Relaxed structures from a DFT study of Bi on P's site at the In core of the 90° Shockley partial in InP (F-43m)

They can include metastable forms and reference structures, such as a clean host or a free molecule. Learned potentials proposed many of the starting structures, and made any amorphous part.

The defect in the dipole's cell (BiIn288P287, charge -2), relaxed in r2SCAN:
576
Lattice="20.4103 -20.5032 0.021 22.9027 20.5032 -0.0398 0 0 16.707" pbc="T T T"
P 21.221 -17.52 0.034
In 23.611 -16.656 0.026
P 16.28 -14.103 0.03
P 23.508 -14.096 0.013
In 18.694 -13.244 0.023
P 11.415 -10.685 0.035
P 18.672 -10.679 0.014
In 21.085 -9.823 0.006
P 21.135 -7.261 0.001
In 30.687 -6.451 0
In 8.949 -6.375 0.021
In 16.336 -6.402 0.005
P 37.664 -3.89 0.021
In 3.954 -2.979 0.028
P 39.735 -0.443 -0.007
In 1.144 0.43 0.049
In 8.16 0.437 0.022
P 36.878 2.93 0.023
In 39.285 3.835 0.008
In 17.374 3.909 -0.013
P 31.884 6.349 0.031
P 24.6 6.425 -0.015
P 17.439 6.452 -0.007
In 34.312 7.231 0.011
In 19.829 7.297 -0.014
In 27.024 7.264 -0.009
P 19.834 9.846 -0.004
P 27.048 9.826 -0.006
In 15.039 10.647 0.015
In 22.232 10.698 -0.01
In 29.469 10.68 0.009
P 29.435 13.245 -0.006
P 22.178 13.251 -0.005
In 17.374 14.071 0.001
In 24.582 14.104 -0.009
P 24.451 16.658 -0.012
In 19.616 17.509 -0.004
P 3.563 -0.437 0.093
In 31.891 3.763 0.079
P 14.996 13.189 0.062
In 33.121 -3.056 0.195
In 14.547 0.594 0.205
P 33.816 -0.645 0.719
In 12.057 0.575 1.481
Bi 12.784 -3.677 1.875
P 35.97 -0.524 1.937
In 12.667 -6.51 2.04
P 29.982 -0.498 1.96
P 22.953 -0.422 2.043
In 25.398 0.445 1.963
P 11.423 3.032 2.011
P 25.713 2.992 2.044
In 28.175 3.808 2.047
In 6.748 3.908 2.041
In 13.782 3.946 2.044
In 9.065 7.29 2.024
P 17.624 -17.516 2.128
In 20.026 -16.654 2.122
P 19.911 -14.096 2.109
P 27.081 -14.05 2.069
In 15.026 -13.288 2.12
In 22.313 -13.242 2.1
P 15.034 -10.705 2.107
P 22.281 -10.684 2.092
P 29.448 -10.674 2.067
In 31.861 -9.89 2.075
In 10.19 -9.809 2.128
In 17.457 -9.834 2.104
In 24.679 -9.818 2.086
P 31.847 -7.359 2.07
P 17.52 -7.262 2.104
P 24.712 -7.265 2.079
P 10.191 -7.231 2.117
In 19.945 -6.4 2.091
In 27.114 -6.42 2.07
P 27.214 -3.866 2.054
P 5.217 -3.814 2.126
P 20.112 -3.839 2.091
In 22.534 -2.962 2.066
In 29.612 -3.039 2.053
In 36.503 -3.014 2.12
In 15.551 -2.846 2.075
P 15.964 -0.353 2.133
In 40.858 0.433 2.097
In 18.333 0.474 2.11
P 4.391 2.981 2.088
P 18.527 3.021 2.077
In 35.561 3.682 2.116
In 20.919 3.881 2.073
P 35.507 6.296 2.09
P 21.009 6.434 2.078
P 28.239 6.379 2.071
P 13.839 6.479 2.073
In 30.675 7.215 2.125
In 16.243 7.275 2.082
In 23.412 7.291 2.077
P 16.241 9.818 2.099
P 23.436 9.848 2.082
P 30.683 9.795 2.098
In 18.628 10.684 2.087
In 25.847 10.701 2.084
P 18.572 13.233 2.093
P 25.81 13.261 2.084
In 20.96 14.096 2.084
In 28.225 14.128 2.088
P 20.827 16.645 2.08
In 23.211 17.511 2.072
P 22.862 20.059 2.076
In 34.223 -6.497 2.193
In 7.634 -2.9 2.152
In 4.8 0.436 2.157
P 33.037 2.861 2.216
P 34.162 -3.97 2.316
P 7.256 -0.36 2.256
In 32.331 0.369 2.5
P 12.311 -0.385 3.9
In 28.817 0.425 4.01
P 30.64 -4.072 4.12
In 26.089 -2.982 4.14
P 26.429 -0.437 4.113
In 37.198 0.396 4.053
P 14.925 2.988 4.12
P 7.874 3.11 4.146
In 10.264 3.947 4.105
In 24.517 3.86 4.14
P 10.257 6.487 4.113
P 21.227 -17.519 4.209
In 23.622 -16.66 4.2
P 16.283 -14.109 4.204
P 23.505 -14.104 4.188
In 18.695 -13.249 4.196
In 25.897 -13.246 4.175
P 11.418 -10.696 4.209
P 18.675 -10.686 4.188
P 25.85 -10.695 4.171
In 28.248 -9.867 4.159
In 13.844 -9.813 4.206
In 21.086 -9.83 4.179
P 21.137 -7.27 4.174
P 28.244 -7.329 4.158
P 13.878 -7.237 4.192
In 30.659 -6.589 4.161
In 16.317 -6.373 4.185
In 23.541 -6.398 4.165
In 9.025 -6.244 4.212
P 37.687 -3.872 4.207
P 16.507 -3.807 4.237
P 23.685 -3.843 4.156
P 9.006 -3.632 4.243
In 3.925 -2.988 4.202
In 18.959 -2.963 4.201
P 3.546 -0.444 4.193
P 19.386 -0.425 4.235
P 39.679 -0.436 4.168
In 1.137 0.431 4.187
In 14.715 0.416 4.209
In 21.811 0.447 4.166
P 29.359 2.943 4.162
P 22.096 2.999 4.155
P 36.869 2.958 4.196
In 17.314 3.847 4.158
In 39.286 3.829 4.171
P 31.878 6.338 4.233
P 17.407 6.404 4.171
P 24.618 6.423 4.156
In 34.313 7.216 4.18
In 12.654 7.296 4.16
In 19.802 7.269 4.166
In 27.041 7.276 4.157
P 12.642 9.831 4.16
P 19.82 9.823 4.173
P 27.077 9.847 4.166
In 15.048 10.635 4.193
In 22.218 10.687 4.171
In 29.499 10.726 4.18
P 15.02 13.168 4.234
P 22.166 13.241 4.173
P 29.502 13.31 4.171
In 17.382 14.085 4.185
In 24.568 14.096 4.169
P 24.429 16.649 4.165
In 19.637 17.529 4.17
In 11.541 -2.828 4.257
In 31.867 3.75 4.3
In 32.938 -3.121 4.4
In 8.368 0.593 4.396
P 32.246 -0.632 4.984
In 10.845 0.639 5.681
P 30.19 -0.646 5.884
P 29.448 -10.678 6.25
In 27.107 -6.445 6.248
P 27.188 -3.894 6.235
In 29.589 -3.135 6.195
P 36.149 -0.457 6.201
In 40.871 0.434 6.245
In 25.355 0.465 6.23
P 18.488 2.987 6.248
P 25.697 3.009 6.24
P 11.429 3.08 6.186
In 13.826 3.875 6.223
In 20.895 3.85 6.238
In 28.143 3.854 6.225
P 13.837 6.428 6.233
P 20.998 6.411 6.25
In 9.065 7.282 6.214
In 23.405 7.271 6.243
P 17.61 -17.516 6.305
In 20.017 -16.661 6.297
P 19.904 -14.1 6.287
P 27.081 -14.063 6.275
In 15.073 -13.25 6.296
In 22.308 -13.248 6.277
P 15.062 -10.683 6.287
P 22.275 -10.689 6.27
In 31.854 -9.87 6.272
In 10.22 -9.775 6.293
In 17.479 -9.821 6.277
In 24.672 -9.824 6.255
P 17.531 -7.259 6.265
P 24.703 -7.272 6.254
P 31.842 -7.336 6.274
P 10.23 -7.183 6.294
In 34.233 -6.505 6.336
In 19.955 -6.407 6.265
In 12.667 -6.302 6.275
P 5.17 -3.852 6.289
P 20.138 -3.853 6.275
P 12.748 -3.713 6.334
In 22.551 -2.971 6.257
In 36.49 -2.998 6.284
In 7.566 -2.925 6.297
In 15.257 -2.899 6.308
P 6.991 -0.428 6.324
P 22.952 -0.431 6.256
In 4.624 0.428 6.316
In 18.133 0.441 6.302
P 4.381 2.986 6.274
In 35.647 3.824 6.3
In 6.754 3.89 6.262
P 28.237 6.416 6.255
P 35.555 6.394 6.276
In 16.23 7.265 6.261
In 30.674 7.258 6.299
P 16.238 9.811 6.282
P 23.428 9.829 6.254
P 30.702 9.836 6.273
In 18.626 10.678 6.262
In 25.841 10.68 6.254
P 18.577 13.226 6.269
P 25.795 13.239 6.254
In 20.962 14.101 6.263
In 28.208 14.1 6.253
P 20.832 16.652 6.261
In 23.216 17.522 6.257
P 22.896 20.073 6.252
P 34.176 -3.974 6.421
P 15.671 -0.365 6.423
P 33.218 2.935 6.389
In 33.78 0.428 6.735
P 10.572 -0.428 8.04
In 29.145 0.426 8.125
P 26.642 -0.429 8.231
In 25.89 -13.2 8.346
P 25.865 -10.653 8.344
In 28.269 -9.823 8.334
P 28.287 -7.276 8.338
P 13.894 -7.235 8.338
In 23.546 -6.396 8.347
P 30.741 -3.904 8.322
P 16.49 -3.841 8.35
P 23.706 -3.837 8.345
In 18.934 -2.982 8.35
In 26.113 -2.955 8.321
In 11.263 -2.897 8.295
P 19.365 -0.447 8.343
P 39.734 -0.443 8.344
In 21.767 0.449 8.322
In 37.306 0.366 8.316
P 7.932 2.989 8.33
P 22.074 2.998 8.333
P 29.404 2.972 8.285
P 15.005 3.114 8.333
In 10.286 3.917 8.286
In 17.38 3.911 8.341
In 24.495 3.869 8.326
P 24.601 6.425 8.339
P 10.251 6.46 8.301
P 17.441 6.453 8.347
In 12.656 7.261 8.32
In 19.831 7.297 8.34
In 27.025 7.265 8.346
P 12.647 9.799 8.326
P 27.053 9.828 8.349
In 22.232 10.697 8.345
P 29.438 13.248 8.35
P 22.177 13.25 8.349
In 24.58 14.103 8.345
P 24.445 16.656 8.344
In 19.614 17.509 8.347
P 21.221 -17.52 8.387
In 23.612 -16.656 8.378
P 16.283 -14.105 8.39
P 23.509 -14.097 8.365
In 18.696 -13.244 8.378
P 11.417 -10.671 8.391
P 18.676 -10.679 8.37
In 13.843 -9.808 8.367
In 21.089 -9.825 8.361
P 21.138 -7.264 8.358
In 30.688 -6.451 8.353
In 8.948 -6.363 8.383
In 16.333 -6.396 8.356
P 37.662 -3.89 8.373
P 8.843 -3.807 8.384
In 3.946 -2.981 8.387
P 3.555 -0.44 8.446
In 1.139 0.431 8.402
In 8.182 0.412 8.396
P 36.878 2.93 8.377
In 31.893 3.769 8.434
In 39.285 3.833 8.363
P 31.888 6.356 8.386
In 34.314 7.241 8.367
P 19.834 9.846 8.351
In 15.039 10.649 8.369
In 29.474 10.683 8.364
P 14.996 13.19 8.416
In 17.374 14.072 8.354
In 33.123 -3.055 8.547
In 14.545 0.601 8.551
P 33.818 -0.644 9.073
In 12.055 0.608 9.818
P 12.763 -3.724 10.28
P 29.986 -0.496 10.314
P 35.971 -0.524 10.29
In 25.395 0.446 10.318
P 27.08 -14.051 10.42
P 22.286 -10.686 10.445
P 29.446 -10.666 10.421
In 31.861 -9.888 10.429
In 24.683 -9.82 10.438
P 31.848 -7.357 10.424
P 24.717 -7.267 10.432
In 19.941 -6.403 10.445
In 27.117 -6.422 10.423
In 12.673 -6.304 10.394
P 27.223 -3.868 10.407
P 20.1 -3.842 10.447
In 22.525 -2.962 10.42
In 29.619 -3.038 10.406
In 15.287 -2.926 10.416
P 22.947 -0.422 10.399
P 4.391 2.981 10.44
P 18.509 2.99 10.429
P 25.714 2.995 10.399
P 11.425 3.051 10.368
In 28.177 3.815 10.401
In 6.749 3.906 10.388
In 20.902 3.864 10.427
In 13.788 3.95 10.397
P 35.509 6.301 10.444
P 21.003 6.421 10.431
P 28.247 6.388 10.425
P 13.841 6.482 10.427
In 9.059 7.3 10.379
In 16.245 7.276 10.436
In 23.406 7.284 10.431
P 23.434 9.842 10.436
In 18.627 10.684 10.44
In 25.846 10.698 10.437
P 18.571 13.232 10.446
P 25.807 13.258 10.437
In 20.959 14.095 10.437
In 28.222 14.126 10.442
P 20.82 16.644 10.433
In 23.201 17.511 10.424
P 22.857 20.058 10.428
P 17.625 -17.52 10.48
In 20.025 -16.655 10.474
P 19.913 -14.097 10.462
In 15.026 -13.281 10.473
In 22.315 -13.244 10.452
P 15.037 -10.695 10.46
In 10.216 -9.765 10.482
In 17.46 -9.827 10.458
P 17.515 -7.257 10.459
P 10.23 -7.175 10.469
In 34.224 -6.495 10.547
P 5.214 -3.817 10.479
In 36.503 -3.014 10.474
In 7.636 -2.915 10.509
P 15.906 -0.437 10.473
In 4.789 0.436 10.508
In 18.277 0.432 10.456
In 40.854 0.431 10.45
In 35.562 3.685 10.469
In 30.684 7.235 10.478
P 16.241 9.818 10.452
P 30.706 9.821 10.452
P 7.238 -0.374 10.612
P 33.038 2.864 10.57
P 34.162 -3.969 10.669
In 32.333 0.372 10.854
P 12.319 -0.413 12.203
In 11.645 -2.884 12.411
In 28.818 0.427 12.362
In 37.197 0.395 12.407
P 16.287 -14.115 12.548
P 23.504 -14.104 12.542
In 18.697 -13.25 12.548
In 25.896 -13.245 12.526
P 18.68 -10.687 12.538
P 25.851 -10.694 12.525
In 28.248 -9.866 12.516
In 13.834 -9.777 12.536
In 21.09 -9.832 12.531
P 21.139 -7.274 12.525
P 28.245 -7.328 12.513
P 13.861 -7.189 12.515
In 30.66 -6.589 12.515
In 16.309 -6.366 12.543
In 23.542 -6.401 12.516
P 30.642 -4.072 12.475
P 23.692 -3.847 12.5
In 3.908 -2.989 12.544
In 18.9 -2.961 12.527
In 26.094 -2.983 12.489
P 3.535 -0.444 12.543
P 26.431 -0.436 12.465
P 39.678 -0.436 12.523
In 1.129 0.431 12.539
In 14.715 0.405 12.549
In 21.79 0.443 12.515
P 29.36 2.946 12.514
P 14.925 2.977 12.47
P 22.089 2.995 12.508
P 36.869 2.957 12.548
P 7.87 3.121 12.498
In 17.313 3.84 12.509
In 39.287 3.825 12.521
In 24.511 3.858 12.492
In 10.258 3.964 12.458
P 17.406 6.398 12.523
P 24.617 6.422 12.509
P 10.254 6.5 12.466
In 34.315 7.225 12.532
In 12.655 7.299 12.514
In 19.8 7.265 12.518
In 27.041 7.277 12.51
P 12.642 9.833 12.514
P 19.818 9.82 12.526
P 27.08 9.848 12.519
In 15.048 10.636 12.546
In 22.216 10.684 12.523
In 29.503 10.73 12.532
P 22.163 13.238 12.526
P 29.506 13.313 12.523
In 17.381 14.085 12.539
In 24.565 14.094 12.522
P 24.416 16.646 12.514
In 19.634 17.528 12.525
P 21.225 -17.519 12.562
In 23.62 -16.659 12.551
P 11.42 -10.684 12.56
In 9.026 -6.233 12.558
P 37.685 -3.872 12.562
P 16.431 -3.8 12.551
P 9.057 -3.627 12.564
P 19.36 -0.429 12.584
P 31.881 6.344 12.585
P 15.02 13.169 12.588
In 8.352 0.602 12.728
In 31.868 3.755 12.652
In 32.94 -3.121 12.754
P 32.246 -0.632 13.338
In 10.84 0.637 13.969
P 30.189 -0.646 14.236
In 29.588 -3.135 14.548
P 11.432 3.072 14.518
P 19.904 -14.101 14.641
P 27.078 -14.054 14.628
In 15.074 -13.255 14.634
In 22.308 -13.249 14.631
P 15.064 -10.69 14.603
P 22.275 -10.689 14.625
P 29.448 -10.677 14.606
In 31.854 -9.869 14.627
In 10.219 -9.779 14.649
In 17.478 -9.821 14.624
In 24.672 -9.825 14.61
P 17.53 -7.258 14.614
P 24.703 -7.272 14.608
P 31.842 -7.336 14.629
P 10.227 -7.186 14.64
In 19.953 -6.407 14.611
In 27.106 -6.445 14.602
In 12.664 -6.308 14.627
P 5.159 -3.852 14.62
P 20.136 -3.852 14.582
P 27.188 -3.894 14.587
P 12.73 -3.719 14.576
In 22.549 -2.972 14.59
In 36.49 -2.998 14.64
In 7.551 -2.922 14.601
P 36.149 -0.457 14.556
P 22.948 -0.431 14.6
In 40.87 0.434 14.6
In 25.352 0.465 14.579
P 4.376 2.987 14.626
P 18.484 2.984 14.602
P 25.695 3.008 14.591
In 20.891 3.849 14.593
In 6.745 3.902 14.611
In 13.827 3.872 14.571
In 28.142 3.854 14.577
P 13.838 6.425 14.585
P 20.997 6.409 14.603
P 28.236 6.416 14.607
P 35.555 6.392 14.625
In 9.065 7.283 14.573
In 16.23 7.264 14.613
In 23.403 7.27 14.596
P 16.237 9.809 14.634
P 23.427 9.828 14.607
P 30.7 9.835 14.627
In 18.626 10.677 14.614
In 25.84 10.679 14.606
P 18.576 13.225 14.622
P 25.794 13.238 14.606
In 20.961 14.101 14.616
In 28.208 14.099 14.603
P 20.83 16.652 14.615
In 23.215 17.522 14.611
P 22.896 20.074 14.608
P 17.61 -17.517 14.658
In 20.016 -16.661 14.651
In 34.233 -6.505 14.69
In 15.243 -2.903 14.661
P 6.984 -0.424 14.658
In 4.617 0.429 14.662
In 18.124 0.438 14.66
P 33.218 2.934 14.741
In 35.647 3.823 14.652
In 30.673 7.256 14.653
P 34.176 -3.975 14.776
P 15.659 -0.369 14.775
In 33.78 0.427 15.088
P 10.552 -0.346 16.346
In 11.113 -2.819 16.406
In 29.143 0.424 16.477
P 26.639 -0.43 16.58
P 29.402 2.969 16.636
In 10.291 3.896 16.629
In 25.888 -13.199 16.703
P 25.864 -10.652 16.701
In 13.855 -9.854 16.695
In 28.268 -9.823 16.691
P 13.912 -7.295 16.656
P 28.285 -7.277 16.693
In 23.544 -6.395 16.698
P 30.738 -3.904 16.677
P 8.772 -3.817 16.699
P 16.553 -3.845 16.665
P 23.699 -3.835 16.687
In 18.984 -2.983 16.674
In 26.107 -2.956 16.67
P 19.375 -0.442 16.694
In 37.306 0.366 16.67
In 21.775 0.452 16.67
P 7.922 3.006 16.678
P 22.078 3 16.685
P 14.998 3.109 16.685
In 24.498 3.869 16.677
P 10.254 6.444 16.652
In 12.655 7.257 16.672
P 12.647 9.796 16.679
